DFT results

Q: What does r2SCAN give for AlCuCoTa (F-43m, No. 216)?
A: The magnetization M is 0.00 μ_B/atom.

Q: What does r2SCAN give for IrTa8 (I4/mmm, No. 139) (remark: metallic, and in good metals electrons carry most of the heat)?
A: The B/G ratio is 3.31, the longitudinal acoustic velocity is 4.24 km s⁻¹, the shear-wave speed c_s is 1.97 km s⁻¹, the Debye-averaged speed of sound is 2.22 km s⁻¹, the characteristic Debye temperature Θ is 254 K and the minimum lattice thermal conductivity is 0.68 W/m-K.

Task: estimate the r2SCAN+rVV10 result for C26H24N2O4 (P-1, No. 2).
Answer: electron effective mass along a direction 13° from [11−1] 2.3 m_0, electron effective mass m_e* at 28° from a 4.4 m_0 and electron effective mass along a direction 25° from [1−1−1] 7.6 m_0

Task: estimate the r2SCAN result for Au2AgRhLa4 (R-3m, No. 166).
Answer: absorptive part ε_2 of the interband dielectric function averaged from 800 to 2500 nm 23

Task: estimate the r2SCAN result for Rh2YP2 (P4/nmm, No. 129) (remark: metallic, and in good metals electrons carry most of the heat).
Answer: B/G ratio 2.85, longitudinal acoustic velocity 5.88 km s⁻¹, shear-wave speed c_s 2.87 km s⁻¹, Debye-averaged speed of sound 3.23 km s⁻¹, characteristic Debye temperature Θ 382 K and minimum lattice thermal conductivity 1.0 W/m-K

Task: estimate the r2SCAN result for GaCrNbC (P-6m2, No. 187).
Answer: minimum Cr–C interatomic distance 1.99 Å, minimum Nb–C interatomic distance 2.21 Å, minimum Cr–Ga interatomic distance 2.71 Å and minimum Nb–Ga interatomic distance 2.83 Å

Q: What does r2SCAN give for Y4AuAl12 (Im-3m)?
A: The CIE 1976 lightness is 83, the redness (a*) is -1, the b* coordinate in CIELAB colour space is 0.00 and the chroma (C*_ab) is 1.

Q: What does r2SCAN+U give for Mn2Na3SbO6 (C2/m, No. 12)?
A: The avg. Bader charge (Na) is 0.87 e, the avg. Bader charge (Mn) is 1.49 e, the avg. Bader charge (Sb) is 2.95 e and the avg. Bader charge (O) is -1.42 e.

Q: What does r2SCAN give for Hf3Zr3MnBi2 (P-62m)?
A: The Hf-site V_zz is -16.5 ×10²¹ V/m², the electric field gradient asymmetry η at the hafnium nucleus is 0.86, the magnitude of C_Q(Hf) is 1341 MHz, the frequency of the uppermost Hf NQR line is 265 MHz, the Zr-site V_zz is -3.05 ×10²¹ V/m² and the electric field gradient asymmetry η at the zirconium nucleus is 0.40.

Q: What does r2SCAN give for InGd (Pmmm, No. 47)?
A: The CIE 1976 lightness is 77, the redness (a*) is -3, the b* coordinate in CIELAB colour space is 1 and the chroma (C*_ab) is 3.

Q: What does r2SCAN give for GaNi6Nb (P4/mmm, No. 123)?
A: The D(E_F) is 0.18 per eV per atom.

Q: What does r2SCAN+rVV10 give for La6AuTe2 (P-62m)?
A: The elastic stiffness constant C11 is 81.1 GPa, the elastic stiffness constant C12 is 32.7 GPa, the elastic stiffness constant C13 is 33.1 GPa, the elastic stiffness constant C33 is 76.3 GPa and the elastic stiffness constant C44 is 34.6 GPa.

Task: estimate the r2SCAN+rVV10 result for KMnPu2Se4 (Cmcm).
Answer: E_f -1.62 eV per atom

Q: What does r2SCAN give for NbTiSbO6 (P-1, No. 2)?
A: The E_f is -2.64 eV per atom.

Q: What does r2SCAN give for RuTmGe (Pnma, No. 62)?
A: The N_5d(E_F) of Tm in states/(eV·Tm atom) is 0.69, the N_4d(E_F) of Ru in states/(eV·Ru atom) is 0.90, the N_4s(E_F) of Ge in states/(eV·Ge atom) is 0.025 and the N_4p(E_F) of Ge in states/(eV·Ge atom) is 0.48.

Q: What does r2SCAN+U give for Sr3CaMnO6 (R-3c)?
A: The O-site V_zz is 7.13 ×10²¹ V/m², the electric field gradient asymmetry η at the oxygen nucleus is 0.18, the magnitude of C_Q(O) is 4.41 MHz and the frequency of the uppermost O NQR line is 1.32 MHz.

Task: estimate the r2SCAN result for Sb4O5Br2 (P21/c).
Answer: electron effective mass parallel to the layers 1.1 m_0, electron density-of-states effective mass 1.7 m_0, N_C (300 K) 5.7e+19 cm⁻³, E_CB2 − E_CB1 0.00 eV, hole effective mass m_p* 0.70 m_0 and hole mass m_h along the layers 0.72 m_0

Task: estimate the r2SCAN+rVV10 result for Cs3NbOS3 (R3m).
Answer: m_e* 1.80 m_0

Q: What does r2SCAN+rVV10 give for In5CaS8 (F-43m, No. 216)?
A: The E_f is -0.94 eV per atom.

Q: What does r2SCAN give for Rh2Nb5Ta (P-4m2, No. 115)?
A: The hyperbolic bandwidth is 0.00 eV and the absorptive part ε_2 of the interband dielectric function averaged from 800 to 2500 nm is 67.

Q: What does r2SCAN+rVV10 give for CuBiBaSe3 (P21/m, No. 11)?
A: The elastic stiffness constant C46 is -0.7 GPa.

Task: estimate the r2SCAN+rVV10 result for KCeThTe6 (Amm2).
Answer: E_f -1.25 eV per atom

Q: What does r2SCAN give for Ra2SrPaO6 (C2/m)?
A: The ρλ along the worst axis is 85.0 ×10⁻¹⁶ Ω m² and the degree of transport spin polarisation is -100 %.

Task: estimate the r2SCAN result for Ag2Sr3Ge4 (C2/m, No. 12).
Answer: ρλ along the worst axis 62.7 ×10⁻¹⁶ Ω m²